Computed values

According to r²SCAN+rVV10, the band of the rock of CH3 bonded to N (mixed with the antisymmetric deformation of CH3 bonded to N; the highest in wavenumber of 6 such; one mode per cell) at the reacting site after the step O-H* + SiMe2(NMe2)2 → O-SiMe(NMe2)2* + CH4 on amorphous SiO2 surface model (OH coverage = 4.1 nm⁻²) (1.5 nm² cell) (remark: not checked against measurements; one small patch, and a learned potential made the glass; the product may have lower forms) has an IR intensity per cell with the field normal to the surface of 5.0 km/mol.